We ran DFT-PBE on PdCuNiSn (F-43m) (at 5 GPa) and found that its volume is 14.4 Å³ per atom.